YZr3C2S2 in P3m1, (11-20) surface, 6.9 Å film
functional: PET-MAD-S 1.6 (machine-learned potential)
surface energy: 2.11 J/m2

Pt2AgB in P21/m, (100) surface, 11.2 Å film
functional: r²SCAN+SOC
remark: doubtful: it includes the strain energy of another functional's geometry
surface energy: 1.50 J/m2

orthorhombic As₅B₄Ga in #44, (100) surface plane, 6.9 Å thick film
functional: WC
remark: doubtful: it includes the strain energy of another functional's geometry
surface energy: 1.20 J/m2

rhombohedral In₃Se in #166, (11-20) surface plane, 9.8 Å thick film
functional: rev-vdW-DF2
remark: doubtful: it includes the strain energy of another functional's geometry
surface energy: 0.45 J/m2